Q: What does RPBE on rescaled r2SCAN geometries give for C trapped at a vacancy of Ni in Ni2Si [Pnma] (the lowest of the inequivalent Ni sites, C next to 3 Ni and 3 Si, including the vacancy's formation, C taken from diamond, removed Ni referred to the pure element) (remark: not checked against measurements)?
A: The solution energy (without zero-point energy) is 3.49 eV.

Task: estimate the HSE06 on r2SCAN geometries result for one excess Ag atom in hydrogenated a-Si with 10% H (charge +1, Fermi level at mid-gap, mean over cells' lowest sites) (remark: not checked against measurements; a learned potential made the glass; the glass settled further in some cells).
Answer: solution energy (against a free Ag atom) -2.00 eV

Task: estimate the RPBE on r2SCAN geometries result for Mn at the Cu position (MnCu) in Al<sub>2</sub>Cu [I4/mcm, no. 140] (remark: not checked against measurements).
Answer: solution energy (against bulk Mn and bulk Cu) 0.27 eV

Task: estimate the DFT-r2SCAN result for F trapped at a vacancy of Si in TiSi [Pnma, no. 62] (F next to 3 Ti, including the vacancy's formation, F taken from F2 gas, removed Si referred to the pure element) (remark: not checked against measurements).
Answer: solution energy (without zero-point energy) -1.32 eV and solution energy (with zero-point energy) -1.30 eV

Q: What does DFT-r2SCAN give for Li on Ti's site in TiAl3 [I4/mmm] (rich limits set by the pure elements or spontaneous vacancies, ignoring other compounds) (remark: not checked against measurements)?
A: The solution energy (Ti-rich, Li from bulk Li) is 1.70 eV and the solution energy (Al-rich, Li from bulk Li) is -0.03 eV.

Q: What does r2SCAN+rVV10 on r2SCAN geometries give for Co_i in amorphous Al<sub>2</sub>O<sub>3</sub> (charge 0, mean over cells' lowest sites) (remark: not checked against measurements; a learned potential made the glass; the glass settled further in some cells)?
A: The solution energy (against bulk Co) is 3.05 eV and the solution energy (against a free Co atom) is -1.84 eV.

Q: What does RPBE on r2SCAN geometries give for a Mo interstitial defect (Mo<sub>i</sub>) in AlTi<sub>2</sub>N [P6<sub>3</sub>/mmc, no. 194] (remark: not checked against measurements; it pushes an atom of Al off its site)?
A: The solution energy (against bulk Mo) is 3.21 eV.

Task: estimate the RPBE on rescaled r2SCAN geometries result for a H interstitial defect (H<sub>i</sub>) in Ti [P6<sub>3</sub>/mmc, no. 194] (most stable site, H taken from H2 gas).
Answer: solution energy (without zero-point energy) -0.29 eV and solution energy (with zero-point energy from r2SCAN) -0.25 eV

Q: What does rev-vdW-DF2 on r2SCAN+rVV10 geometries give for one triplet O2 molecule in amorphous Si<sub>40</sub>O<sub>40</sub>N<sub>18</sub>C<sub>10</sub>H<sub>14</sub> cell representing SiOCN with 11 at.% H (at one cell's lowest site, centred 2.8 Å from the nearest atom of the undisturbed glass, closest contact O to H 2.66 Å) (remark: not checked against measurements; the glass is a bond-switching model; the search can miss sites where the gas takes an electron or reacts)?
A: The solution energy (from the free gas, negative if bound) is -0.27 eV.

Task: estimate the PBEsol on rescaled r2SCAN geometries result for F trapped at a vacancy in W [Pm-3n] (the lowest of the inequivalent W sites, F next to 3 W, including the vacancy's formation, F taken from HF with release of H2) (remark: not checked against measurements).
Answer: solution energy (without zero-point energy) 5.34 eV and solution energy (with zero-point energy from r2SCAN) 5.29 eV

Q: What does RPBE on r2SCAN geometries give for an Al interstitial defect (Al<sub>i</sub>) in Nb<sub>2</sub>N [P-31m, no. 162] (remark: not checked against measurements; it pushes an atom of N off its site)?
A: The solution energy (against bulk Al) is 4.93 eV.

Task: estimate the DFT-r2SCAN result for one excess K atom in hydrogenated a-Si with 10% H (charge +1, Fermi level at mid-gap, mean over cells' lowest sites) (remark: not checked against measurements; a learned potential made the glass; the glass settled further in some cells).
Answer: solution energy (against bulk K) -1.42 eV and solution energy (against a free K atom) -2.27 eV

Task: estimate the DD-PBE0 on r2SCAN geometries result for an interstitial Ni solute atom in hydrogenated amorphous silicon carbonitride SiCN:H (39% H) (charge -1, Fermi level at mid-gap, mean over cells' lowest sites) (remark: not checked against measurements; the glass is a bond-switching model; this method may prefer other sites).
Answer: solution energy (against a free Ni atom) -1.19 eV

Q: What does DD-PBE0 on r2SCAN geometries give for an extra Cd atom in organosilicate glass (SiCOH) with two methyl groups to three Si (charge +2, Fermi level at mid-gap, mean over cells' lowest sites) (remark: not checked against measurements; the glass is a bond-switching model)?
A: The solution energy (against a free Cd atom) is 1.42 eV.

Task: estimate the optB86b-vdW on r2SCAN geometries result for Mg at the Sc position (MgSc) in ScAl<sub>3</sub> [Pm-3m, no. 221] (remark: not checked against measurements).
Answer: solution energy (against bulk Mg and bulk Sc) 2.23 eV

Q: What does RPBE on rescaled r2SCAN geometries give for H trapped at a vacancy of C in AlV<sub>2</sub>C [P6<sub>3</sub>/mmc, no. 194] (H next to 6 V, including the vacancy's formation, H taken from H2 gas, removed C referred to the pure element) (remark: not checked against measurements)?
A: The solution energy (without zero-point energy) is 1.69 eV and the solution energy (with zero-point energy from r2SCAN) is 1.73 eV.

Q: What does RPBE on rescaled r2SCAN geometries give for O trapped at a vacancy of Al in Al<sub>3</sub>Ru<sub>2</sub> [I4/mmm, no. 139] (the lowest of the inequivalent Al sites, O next to 4 Al and 1 Ru, one Ru atom moved from its own site to a site of Al, including the vacancy's formation, O taken from O2 gas, removed Al referred to the pure element) (remark: not checked against measurements)?
A: The solution energy (without zero-point energy) is 1.05 eV and the solution energy (with zero-point energy from r2SCAN) is 1.08 eV.

Task: estimate the optB86b-vdW on r2SCAN geometries result for W at the Ti position (WTi) in TiSi<sub>2</sub> [Fddd, no. 70] (remark: not checked against measurements).
Answer: solution energy (against bulk W and bulk Ti) 0.58 eV

Task: estimate the r2SCAN+rVV10 on rescaled r2SCAN geometries result for a N interstitial defect (N<sub>i</sub>) in Rh [Fm-3m, no. 225] (most stable site, N next to 6 Rh, N taken from NH3 with release of H2) (remark: the same calculation in r2SCAN missed its lab check on heats of solution).
Answer: solution energy (without zero-point energy) 2.66 eV and solution energy (with zero-point energy from r2SCAN) 2.23 eV

Q: What does r2SCAN+rVV10 on rescaled r2SCAN geometries give for O trapped at a vacancy of Pd in Pd<sub>2</sub>Si [P-62m, no. 189] (the lowest of the inequivalent Pd sites, O next to 2 Si, including the vacancy's formation, O taken from H2O with release of H2, removed Pd referred to the pure element) (remark: not checked against measurements; the whole cell distorts, so it may depend much on the cell's size)?
A: The solution energy (without zero-point energy) is 2.43 eV and the solution energy (with zero-point energy from r2SCAN) is 2.20 eV.

Task: estimate the PBE0-D3(BJ) on r2SCAN+rVV10 geometries result for one H2O molecule in amorphous C<sub>96</sub>H<sub>54</sub> (a-C:H, [H] = 36 at.%) (at one cell's lowest site, centred 2.59 Å from the nearest atom of the undisturbed glass, closest contact H to H 2.25 Å) (remark: not checked against measurements; the glass is a bond-switching model; for the intact gas, which may also react with the glass).
Answer: solution energy (from the free gas, negative if bound) -0.47 eV

Task: estimate the optB86b-vdW on r2SCAN geometries result for Cu at the Mo position (CuMo) in MoN [Pnma, no. 62] (rich limits set by the pure elements or spontaneous vacancies, ignoring other compounds) (remark: not checked against measurements; the perfect host can distort, which makes this less sure).
Answer: solution energy (Mo-rich, Cu from bulk Cu) 2.06 eV and solution energy (N-rich, Cu from bulk Cu) 0.99 eV

Task: estimate the rev-vdW-DF2 on r2SCAN+rVV10 geometries result for one CO2 molecule in organosilicate glass (SiCOH) with one methyl group to three Si (modelled as Si30C10O55H30) (at one cell's lowest site, centred 3 Å from the nearest atom of the undisturbed glass, closest contact O to H 2.72 Å) (remark: not checked against measurements; the glass is a bond-switching model).
Answer: solution energy (from the free gas, negative if bound) -0.36 eV

Task: estimate the RPBE on r2SCAN geometries result for Pd_i in amorphous Ta<sub>50</sub>Si<sub>20</sub>N<sub>30</sub> (relaxed from the largest voids, mean over sites) (remark: not checked against measurements; a learned potential made the glass; the glass settled further at some sites).
Answer: solution energy (against bulk Pd) -0.18 eV